Formula  Symmetry  Case  Method  Result
YOs$_3$B$_2$  P6/mmm  neutral Os-on-Y antisite defect, supercell size: 36 atoms  r2SCAN  mean outward shift of the defect site's first shell of neighbours -0.071 Å; largest shift of a host atom 0.146 Å
Ba4SrSn3O12  Im-3m  neutral Ba vacancy, 40-atom cell  r2SCAN  density of states within about 0.4 eV of the Fermi level 0.861 states/eV per atom
24R-carborundum  -  O at the C position (site 3 of 8), 3.12% O-doped  r2SCAN  lattice constant a 3.083 Å; lattice constant c 60.51 Å; mean distance from the doped site to its 4 nearest neighbours 2.151 Å; change in volume per atom 0.449 %
ScZr4N4  I4/m  -  HSE06  density of states within about 0.2 eV of the Fermi level 0.303 states/eV per atom
gamma-TiAl  P4/mmm  Ag substituting for Ti, 1 in 16  WC  density of states within about 0.4 eV of the Fermi level 0.881 states/eV per atom
Y$_3$Sc$_2$InN$_6$  C2/m  (100)-oriented surface, 10.0 Å thick layer  LDA  calculated smallest direct gap 0.864 eV
Ba$_4$In$_2$O  P2$_1$/m  -  vdW-DF2  density of states within about 0.4 eV of the Fermi level 0.773 states/eV per atom
MgAg5Ga6  C2/m  -  r2SCAN-L  density of states within about 0.4 eV of the Fermi level 0.334 states/eV per atom
Ba$_2$YAg$_3$Bi$_4$  P-4m2  neutral Y-on-Ba antisite defect, supercell size: 30 atoms  HSE06  density of states within about 0.4 eV of the Fermi level 0.351 states/eV per atom
BaZrPd$_2$Sb$_2$  P-3m1  (11-20)-oriented surface, 9.1 Å thick layer  HSE06  calculated smallest direct gap 0.312 eV
Na$_2$CdSnS$_4$  I-4  (100)-oriented surface, 6.4 Å thick layer  sX-LDA  calculated smallest direct gap 2.705 eV
La$_4$Pt$_3$Zn  Pmm2  -  optB88-vdW  density of states within about 0.4 eV of the Fermi level 0.828 states/eV per atom